{"compound": "O interstitial near the amorphous Al2O3/amorphous SiO2 interface", "system": "3.4 Å into the amorphous Al2O3 from interface 1, bonded to 1 O + 1 Si at charge +1, bonded to 2 Si at charge -2", "method": "r²SCAN", "remark": "one site in one model; one charge is only metastable; the defect moves or rebonds away from this site; its depth differs with its charge; the same calculation in HSE06 missed its lab check", "transition level above valence band of amorphous Al2O3 (+1/0) [eV]": -0.04}
{"compound": "As_Ga substitutional defect near the Al2O3/In0.5Ga0.5As(001) interface (cation-terminated In0.5Ga0.5As face)", "system": "0.6 Å into the In0.5Ga0.5As from interface 1, the upper cation-terminated (001) face of In0.5Ga0.5As against Al2O3, at a site bonded to 2 As + 2 O", "method": "HSE", "remark": "one site in one model; a metastable level; not converged with the cell's size; this method missed its lab check", "transition level above valence band of amorphous Al2O3 (+1/0) [eV]": 2.63, "transition level below conduction band of amorphous Al2O3 (+1/0) [eV]": 2.81}